First-principles data

Task: estimate the r2SCAN+rVV10 result for half-Heusler SnPtTi.
Answer: calculated band gap 0.99 eV

Task: estimate the r²SCAN result for Pt3Ir2OsHf2 in C2/m.
Answer: net moment 0.03 μB per atom

Task: estimate the r²SCAN result for H(i) in GaIrU in P-62m.
Answer: binding energy of one added H atom -0.33 eV, volume that one added H atom takes up 4.7 Å³ and change of the cell's net moment with one H atom added 0.26 μB

Q: What does VASP (PBE+U) give for the C defect in 4e17 cm⁻³ doped Ga16In20N36 of thickness 400 nm?
A: The level above the valence edge is 0.7328 eV, the log10 of the SRH lifetime is -8.59 s and the solar efficiency is 8.51 %.

Task: estimate the r²SCAN result for Ra3NaSbO6 in C2/c.
Answer: energy of formation -2.25 eV per atom

Task: estimate the PBE result for MoPt2-type Pt2V.
Answer: density 16.60 g/cm³, energy above competing phases -59 meV/atom, cohesive energy 6.04 eV/atom and states at Fermi level 0.72 per eV per atom

Q: What does HSE06 give for AcKSbH in P4/nmm?
A: The calculated band gap is 0.31 eV.

Q: What does r²SCAN give for BiPd6Ca in Pmma?
A: The energy of formation is -0.39 eV per atom.

Q: What does r²SCAN give for Ag2BaS2 in I41/amd?
A: The net moment is 0.00 μB per atom.

Task: estimate the VASP (PBEsol with hybrid band edges) result for InP:Mg (25% GaP, [Mg] = 10^19.25 cm⁻³, growth temperature 725 °C, anion share 1).
Answer: log10 of the holes per cm³ 17.77, acceptor level 0.0346 eV, log10 of the compensating charge per cm³ 18.83 and supersaturation 0.626 eV

Q: What does DD-r2SCANH with spin-orbit coupling give for ZnBaO2 in P3121?
A: The excess of the least direct gap over the band gap by DD-r2SCANH is 0.02 eV.

Task: estimate the VASP (mBJ) result for a 2.6-µm-thick 2H-AlGa3N4 drift layer doped to 1 × 10¹⁶ cm⁻³.
Answer: breakdown voltage 1070 V, peak field at breakdown 4.34 MV/cm, log10 of the tunnelling current at breakdown -7.92 A/cm² and field at which electrons ionise 10⁴ times per cm 5.10 MV/cm

Q: What does the study of a defect (r2SCAN+rVV10, against HSE06's band edges) give for H(i) in Tl2TeI6 in P21/c?
A: The defect's formation energy in mid-gap, under the growth that favours it is 1.52 eV.

Task: estimate the r²SCAN result for NbSiSb in P4/nmm.
Answer: density 7.35 g/cm³, energy above competing phases -28 meV/atom, cohesive energy 5.01 eV/atom and states at Fermi level 0.16 per eV per atom

Q: What does r²SCAN give for AuBaSi in P63/mmc?
A: The density is 7.38 g/cm³, the energy above competing phases is 49 meV/atom, the cohesive energy is 4.04 eV/atom and the states at Fermi level is 0.68 per eV per atom.

Task: estimate the HSE06 result for Sr3SiO5 in P4/ncc.
Answer: calculated least direct gap 5.59 eV

Task: estimate the VASP (PBE, initial state) result for the NC–Si(O)–NH–Si–CH3 dimer under +1% strain.
Answer: Si 2p shift of the right atom 0.06 eV

Task: estimate the PBE result for BeMgSi in P63/mmc.
Answer: volume 15.6 Å³ per atom

Q: What does an optimally tuned hybrid (PBE-based, with a spin-orbit correction) give for LuTeBr in Pmmn?
A: The calculated excess of the least direct gap over the band gap, by the optimally tuned hybrid is 0.12 eV.

Task: estimate the r²SCAN result for the (110) surface of LuOF in F-43m.
Answer: surface energy 1.13 J/m²

Q: What does HSE06 give for SiBO3Cl in Cc?
A: The calculated band gap is 7.76 eV.

Q: What does r2SCAN+rVV10 give for delafossite AlCuO2 (01-12) in R-3m?
A: The ionization potential is 4.79 eV.

Task: estimate the r2SCAN+rVV10 result for Ga2BaTe4 in P4/nbm.
Answer: energy of formation -0.93 eV per atom

Task: estimate the r2SCAN+rVV10 result for Ni4Y3I in P-6m2.
Answer: volume 20.6 Å³ per atom